First-principles data

At the r2SCAN, for the best-conducting or the mean polarisation level, TaSn$_{3}$S$_{2}$ (R3m) (wavelength: 633, thickness: 10) shows an energy of the lowest-lying plasmon mode for the most conducting or the mean polarization of 18.31 eV.
According to r2SCAN, for the best-conducting or the mean polarisation, InCdPt (F-43m) (remark: above a zero of ε1 at 6.93 eV that is too damped to count) has an energy of the lowest-lying plasmon mode for the most conducting or the mean polarization of 8.73 eV.